DFT results

Li<sub>2</sub>H<sub>2</sub>SeO<sub>5</sub> (P2<sub>1</sub>, monoclinic) by PBEsol -> calculated band gap 4.3 eV
CuAgI<sub>2</sub> (P-4m2, tetragonal) by WC -> bulk modulus B<sub>0</sub> 44 GPa
γ-brass Au<sub>5</sub>Cd<sub>8</sub> by PET-OMAD-S (machine-learned potential) -> ΔH<sub>f</sub> -0.1 eV per atom
Pb<sub>5</sub>CdS<sub>5</sub>Te (P1, triclinic), neutral V<sub>Pb</sub> defect (site 5 of 5), calculated in a cell of 24 atoms by HSE06@PBE -> calculated widest band gap in the vicinity of the Fermi level 1.396 eV, calculated highest occupied to lowest unoccupied eigenvalue gap 1.396 eV
InGaSSe (R3m, rhombohedral) by LDA -> calculated band gap 0.7 eV
FeRu<sub>3</sub> (0001) (P6<sub>3</sub>/mmc, hexagonal), thickness t = 4.2 Å by LDA (remark: doubtful: it includes the strain energy of another functional's geometry) -> surface energy σ 3.1 J m-2
alpha-quartz GeO<sub>2</sub> (0001) (P3<sub>1</sub>21, trigonal), thickness t = 5.7 Å by revTPSS -> electron affinity 5.8 eV
ScCu<sub>2</sub>InO<sub>4</sub> (P-3m1, trigonal), neutral Sc<sub>In</sub> defect, biaxial ε<sub>∥</sub> = -1% on (0001), 32 atoms/cell by PBE -> average outward relaxation of the first-neighbor shell around the defect -0.051 Å, maximum host-atom displacement 0.052 Å